We ran hybrid DFT (HSE06) on the (001) surface of diamond cubic Si [Fd-3m] (9.5 Å film, hydrogen-capped) and found that its ionization energy is 5.5 eV.

We ran DFT (r2SCAN) on the (0 1 0) surface of ordered Cd0.5Zn0.5Te [Cm] (6.6 Å film) and found that its ionization energy is 5.5 eV.

We ran WC on the (1 1 0) surface of zinc blende GaAs [F-43m] (4.1 Å film) and found that its ionization energy is 5.2 eV. In experiments on it, the ionisation energy is 5.4 eV (single crystal, (110) face, cleaved surface, photoelectric yield spectra).

When the (001) surface of moganite (SiO2) [C2/c] (13.7 Å film) is calculated with DFT (r2SCAN), the ionization energy is 7.0 eV. Experiment gives SiO2 (amorphous) an ionisation energy of 9.4 eV.

When the (10-10) surface of Al6SbAs5 [P31m] (18.3 Å film) is calculated with HSE06@PBE, the ionization energy is 5.5 eV.

We ran r²SCAN+D3(BJ) on a sheet of Sn2GeSe6 [P-31m] (2 layers) and found that its ionization energy is 6.2 eV.

We ran hybrid DFT (HSE06) on an atomically thin sheet of r-BN (1 layer) and found that its ionization energy is 6.6 eV.

When an atomically thin sheet of NiBr2 (nickel bromide) is calculated with DFT (LDA), the ionization energy is 6.1 eV.